First-principles data

Q: What does r2SCAN+D3(BJ)+SOC give for the (001) facet of rock-salt LuS (8.0 Å thin film) (remark: doubtful: it includes the strain energy of another functional's geometry)?
A: The specific surface energy is 0.84 J/m^2.

Q: What does PBE give for the (110) facet of LiBiI$_{4}$ (space group Imma) (6.3 Å thin film)?
A: The specific surface energy is 0.06 J/m^2.

Task: estimate the r2SCAN+rVV10 result for nickel on the aluminum site in ThAl$_{2}$ (space group Fd-3m) (1 in every 16 substituted).
Answer: substitution energy 0.10 eV

Q: What does PBE give for Sn$_{3}$Ge$_{4}$C (space group P-43m) (remark: doubtful: it includes the strain energy of another functional's geometry)?
A: The excess enthalpy over a mechanical mixture of P-43m Sn$_{3}$C$_{5}$ and P-43m Sn$_{3}$Ge$_{5}$ is 146.3 meV atom⁻¹.

Q: What does PBEsol give for CoCuSn$_{2}$ (space group P-3m1)?
A: The E$_{form}$ is -0.07 eV atom⁻¹.

Task: estimate the RPBE result for ZnCdTe$_{2}$ (space group P-4m2).
Answer: Hill shear modulus 16.00 GPa, Young's modulus (Voigt–Reuss–Hill average) 41.47 GPa, polycrystalline Poisson's ratio ν (Hill average) 0.296, polycrystalline longitudinal elastic wave velocity v$_{l}$ 3.241 km/s, v$_{t}$ (polycrystal) 1.744 km/s and Θ$_{D}$ (elastic) 178.6 K

Experimentally, Ta2O5 (phase not stated) has an electron affinity of 3.3 eV.
Task: estimate the optB86b-vdW result for the (001) surface of B-Ta2O5 (space group C2/c) (5.4 Å film).
Answer: conduction band minimum below the vacuum level 4.94 eV

Task: estimate the rSCAN result for phosphorus on the selenium site in a sheet of WSSe (1 in every 12 substituted) (remark: doubtful).
Answer: electron work function 6.10 eV

When Co2O3 (phase not stated) is measured, the band gap is 1.8 eV (approximate value).
Task: estimate the PBE result for Co$_{2}$O$_{3}$ (space group R-3c).
Answer: calculated VBM–CBM gap 0.47 eV

Q: What does PBE give for a neutral Hf interstitial in MgHfTa2O8 (space group C2) (24-atom cell)?
A: The maximum displacement of a host atom from its unrelaxed position is 0.401 Å.

Task: estimate the PBE result for the (100) facet of TiNbO$_{4}$ (space group I-4m2) (7.8 Å thin film).
Answer: electron work function 3.91 eV

Q: What does PBE give for a neutral Ga vacancy in GaAlP2 (space group Pmn21) (32-atom cell)?
A: The mean radial displacement of the defect's first coordination shell (positive outward) is -0.062 Å and the maximum displacement of a host atom from its unrelaxed position is 0.073 Å.

Q: What does PBEsol give for the (010) facet of GeSi$_{2}$ (space group Imma) (H-passivated thin film, t = 11.7 Å)?
A: The ionization energy is 4.43 eV.

Q: What does RPBE give for KAg (space group P4/mmm) (remark: doubtful: the cell and its end members may not have kept one structure)?
A: The mixing energy relative to K and Ag in the Fm-3m structure is 18.20 meV atom⁻¹.

Q: What does r²SCAN give for Ge2Si (space group P3m1)?
A: The calculated direct band gap is 1.045 eV.

Task: estimate the LAK result for the (001) facet of ZnSn$_{2}$O$_{5}$ (space group Cmcm) (10.4 Å thin film).
Answer: conduction band minimum below the vacuum level 5.72 eV